DFT results

tetragonal MgZnO<sub>2</sub> in I4<sub>1</sub>/amd, #141 by r2SCAN => unit cell dimension a 4.228 Å, unit cell dimension c 8.517 Å, crystal density 5.309 g/cc, average nearest-neighbor distance 2.096 Å, smallest first-neighbour distance of magnesium 2.090 Å, longest center-to-vertex distance in the Mg coordination polyhedron 2.114 Å
tetrarooseveltite (BiAsO<sub>4</sub>) by PET-OMAD-S (machine-learned potential) => G<sub>VRH</sub> 43.95 GPa, Young's modulus (Voigt–Reuss–Hill average) 118.7 GPa, C11 201.4 GPa, C12 128.6 GPa, C13 92.07 GPa, C33 173.6 GPa